Calculated properties

We ran LAK on r2SCAN geometries on a Zn atom (bonded to 4 O; 2.74 Å from the defect) at an O vacancy (charge +2; the missing O was bonded to 1 In, 1 Ga and 2 Zn; nearest metals Ga at 2.2 Å, In at 2.4 Å, Zn at 2.7 Å, Zn at 2.9 Å and Ga at 3.3 Å) in a-InGaZnO₄ (cooling rate 270 K/ps) (remark: such values missed their lab check; a learned potential made the glass) and found that its quadrupole coupling C_Q of ⁶⁷Zn is -30.5 MHz. We ran r2SCAN on HSE06 geometries on B on Si's site next to Ga on Si's site in alpha-quartz SiO2 [P3221] (charge -1, spin 1/2, about C1 symmetry, nucleus: O with 1 B at 1.44 Å and 1 Si at 1.60 Å, 2.31 Å from the atom with the most spin) (remark: in a test radical the isotropic part was over 25% off the all-electron value) and found that its isotropic ¹⁷O hyperfine coupling a is -7.00 MHz and its axial ¹⁷O hyperfine coupling b (A∥ = a + 2b) is -14.8 MHz.